Calculated properties

| Formula | Symmetry | Method | Result |
|---|---|---|---|
| AuPd₅Y₂ | I4/mmm, #139 | r²SCAN | theoretical E_gap with SO coupling 0.00 eV |
| LaYO2Se | P21/m | r²SCAN | electron occupation of the 5d subshell per lanthanum atom 1.3; band center ε_5d − E_VBM of occupied La states -3.07 eV; electron occupation of the 4f subshell per lanthanum atom 0.2; band center ε_4f − E_VBM of occupied La states -2.28 eV; electron occupation of the 4d subshell per yttrium atom 1.3; band center ε_4d − E_VBM of occupied Y states -2.98 eV |
| Rh₂TaZn | I4/mmm, #139 | r²SCAN | DOS(EF) (with SOC) 0.67 per eV per atom; cohesive energy with SOC 5.48 eV per atom |
| Bi₃Pd₂Sr₃ | Cmcm, #63 | r2SCAN+rVV10 | formation energy -0.87 eV per atom |